Computed values

Calculations on Sc2InGaO6 (R3) (R3 order with 67% unlike pairs) with DFT (PBEsol) yield a total energy minus that of the R-3 configuration in which 67% of pairs are unlike of -3.627 meV atom⁻¹. Calculations on BaGa2GeO6 (R3) (R3 order with 67% unlike pairs) with TM (remark: doubtful: it includes the strain energy of another functional's geometry) yield a total energy minus that of the R-3 configuration in which 67% of pairs are unlike of 5.411 meV atom⁻¹.